CsCrBr3 (P63/mmc) / r2SCAN+rVV10 / current spin polarization P (maximized over direction) 0.0 % / max. AM spin splitting 0.04 eV / energy of the lowest non-altermagnetic order relative to the lowest altermagnetic order 8.2 meV per magnetic atom
Ca2 Cl1 Fe1 O3 (P4/nmm) / r2SCAN+U / current spin polarization P (maximized over direction) 0.0 % / max. AM spin splitting 0.00 eV / average altermagnetic spin splitting 0.000 eV
cesium hexachlorotungstate(IV) (Cs2WCl6) (I4/mmm) / r2SCAN+rVV10 / current spin polarization P (maximized over direction) 0.0 % / max. AM spin splitting 0.00 eV / average altermagnetic spin splitting 0.000 eV
As2 Cu1 H4 Mn2 O10 (P21/c) / r2SCAN meta-GGA / current spin polarization P (maximized over direction) 0.0 % / max. AM spin splitting 0.00 eV / average altermagnetic spin splitting 0.000 eV / energy of the lowest non-altermagnetic order relative to the lowest altermagnetic order -29.7 meV per magnetic atom
CdI2-type cobalt diiodide / r2SCAN+U+rVV10 / current spin polarization P (maximized over direction) 0.0 % / max. AM spin splitting 0.00 eV / average altermagnetic spin splitting 0.000 eV
Co2 Sc3 Sn1 (P-4m2) / r2SCAN meta-GGA / current spin polarization P (maximized over direction) 0.0 % / max. AM spin splitting 0.00 eV / average altermagnetic spin splitting 0.000 eV
chromium(III) arsenate (CrAsO4) (P21/c) / r2SCAN+U / current spin polarization P (maximized over direction) 0.0 % / max. AM spin splitting 0.00 eV / average altermagnetic spin splitting 0.000 eV / energy of the lowest non-altermagnetic order relative to the lowest altermagnetic order -2.3 meV per magnetic atom
MoPO4 (Pnma) / r2SCAN+U / current spin polarization P (maximized over direction) 0.0 % / max. AM spin splitting 0.00 eV / average altermagnetic spin splitting 0.000 eV / energy of the lowest non-altermagnetic order relative to the lowest altermagnetic order -0.5 meV per magnetic atom
Cl4 Li2 Ti1 (Imma) / r2SCAN+U+rVV10 / current spin polarization P (maximized over direction) 0.0 % / max. AM spin splitting 0.00 eV / average altermagnetic spin splitting 0.000 eV / energy of the lowest non-altermagnetic order relative to the lowest altermagnetic order -0.2 meV per magnetic atom
Cu2 K3 O4 (Cmcm) / r2SCAN meta-GGA / current spin polarization P (maximized over direction) 0.0 % / max. AM spin splitting 0.00 eV / average altermagnetic spin splitting 0.000 eV / energy of the lowest non-altermagnetic order relative to the lowest altermagnetic order -2.1 meV per magnetic atom
Cu3O4 (Pnnm) / r2SCAN meta-GGA / current spin polarization P (maximized over direction) 0.0 % / max. AM spin splitting 0.00 eV / average altermagnetic spin splitting 0.000 eV
Mn3 Rb2 Se4 (Ibam) / r2SCAN+rVV10 / current spin polarization P (maximized over direction) 0.0 % / max. AM spin splitting 0.00 eV / average altermagnetic spin splitting 0.000 eV
Fe2Ga5 (P4/mbm) / r2SCAN meta-GGA / current spin polarization P (maximized over direction) 0.0 % / max. AM spin splitting 0.00 eV / average altermagnetic spin splitting 0.000 eV / energy of the lowest non-altermagnetic order relative to the lowest altermagnetic order -44.5 meV per magnetic atom
LaCrS3 (Pnma) / r2SCAN meta-GGA / current spin polarization P (maximized over direction) 0.0 % / max. AM spin splitting 0.00 eV / average altermagnetic spin splitting 0.000 eV / energy of the lowest non-altermagnetic order relative to the lowest altermagnetic order 0.0 meV per magnetic atom
ferrous oxide (FeO) (P21/c) / r2SCAN+U / current spin polarization P (maximized over direction) 0.0 % / max. AM spin splitting 0.00 eV / average altermagnetic spin splitting 0.000 eV / energy of the lowest non-altermagnetic order relative to the lowest altermagnetic order -18.4 meV per magnetic atom
ZnFe3O2(PO4)2 (P21/m) / r2SCAN+U / current spin polarization P (maximized over direction) 0.0 % / max. AM spin splitting 0.00 eV / average altermagnetic spin splitting 0.000 eV / energy of the lowest non-altermagnetic order relative to the lowest altermagnetic order -16.8 meV per magnetic atom
F3 Fe1 N1 (P4/mmm) / r2SCAN+U / current spin polarization P (maximized over direction) 0.0 % / max. AM spin splitting 0.00 eV / average altermagnetic spin splitting 0.000 eV
Cl4 Cr1 Na2 (P21/c) / r2SCAN+U / current spin polarization P (maximized over direction) 0.0 % / max. AM spin splitting 0.00 eV / average altermagnetic spin splitting 0.000 eV / energy of the lowest non-altermagnetic order relative to the lowest altermagnetic order -1.9 meV per magnetic atom
Mn3 Rb2 Te4 (Ibam) / r2SCAN meta-GGA / current spin polarization P (maximized over direction) 0.0 % / max. AM spin splitting 0.00 eV / average altermagnetic spin splitting 0.000 eV / energy of the lowest non-altermagnetic order relative to the lowest altermagnetic order -106.6 meV per magnetic atom
NiTc2O8 (C2/c) / r2SCAN meta-GGA / current spin polarization P (maximized over direction) 0.0 % / max. AM spin splitting 0.00 eV / average altermagnetic spin splitting 0.000 eV / energy of the lowest non-altermagnetic order relative to the lowest altermagnetic order -0.4 meV per magnetic atom
Ba2 Mo1 O6 Sm1 (C2/m) / r2SCAN+U / current spin polarization P (maximized over direction) 0.0 % / max. AM spin splitting 0.00 eV / average altermagnetic spin splitting 0.000 eV
Cu2F5 (C2/c) / r2SCAN+rVV10 / current spin polarization P (maximized over direction) 0.0 % / max. AM spin splitting 0.00 eV / average altermagnetic spin splitting 0.000 eV / energy of the lowest non-altermagnetic order relative to the lowest altermagnetic order -102.7 meV per magnetic atom
MgTi2O4 (I41/a) / r2SCAN+U / current spin polarization P (maximized over direction) 0.0 % / max. AM spin splitting 0.00 eV / average altermagnetic spin splitting 0.000 eV / energy of the lowest non-altermagnetic order relative to the lowest altermagnetic order -2.3 meV per magnetic atom
MnFeF6 (P21/c) / r2SCAN+U / current spin polarization P (maximized over direction) 0.0 % / max. AM spin splitting 0.00 eV / average altermagnetic spin splitting 0.000 eV / energy of the lowest non-altermagnetic order relative to the lowest altermagnetic order -13.9 meV per magnetic atom
titanium(III) oxyfluoride (TiOF) (Pna21) / r2SCAN+U / current spin polarization P (maximized over direction) 0.0 % / max. AM spin splitting 0.00 eV / average altermagnetic spin splitting 0.000 eV / energy of the lowest non-altermagnetic order relative to the lowest altermagnetic order -1.0 meV per magnetic atom
ReCl4 (P21212) / r2SCAN+rVV10 / current spin polarization P (maximized over direction) 0.0 % / max. AM spin splitting 0.00 eV / average altermagnetic spin splitting 0.000 eV / energy of the lowest non-altermagnetic order relative to the lowest altermagnetic order -2.8 meV per magnetic atom
Cl12 Cs4 Mn1 Sb2 (R-3m) / r2SCAN+U+rVV10 / current spin polarization P (maximized over direction) 0.0 % / max. AM spin splitting 0.00 eV / average altermagnetic spin splitting 0.000 eV
cupric arsenate (Cu3(AsO4)2) (P-1) / r2SCAN meta-GGA / current spin polarization P (maximized over direction) 0.0 % / max. AM spin splitting 0.00 eV / average altermagnetic spin splitting 0.000 eV
Ba1 Ni1 O5 Pr2 (Immm) / r2SCAN+U / current spin polarization P (maximized over direction) 0.0 % / max. AM spin splitting 0.00 eV / average altermagnetic spin splitting 0.000 eV
chromium dioxide (CrO2) (P41212) / r2SCAN+U / current spin polarization P (maximized over direction) 0.0 % / max. AM spin splitting 0.00 eV / average altermagnetic spin splitting 0.000 eV / energy of the lowest non-altermagnetic order relative to the lowest altermagnetic order -40.3 meV per magnetic atom
molybdenum(V) oxide (Mo2O5) (C2/c) / r2SCAN+U / current spin polarization P (maximized over direction) 0.0 % / max. AM spin splitting 0.00 eV / average altermagnetic spin splitting 0.000 eV / energy of the lowest non-altermagnetic order relative to the lowest altermagnetic order -210.1 meV per magnetic atom
Ca1 O6 Os1 Pb2 (P21/c) / r2SCAN meta-GGA / current spin polarization P (maximized over direction) 0.0 % / max. AM spin splitting 0.00 eV / average altermagnetic spin splitting 0.000 eV / energy of the lowest non-altermagnetic order relative to the lowest altermagnetic order -63.2 meV per magnetic atom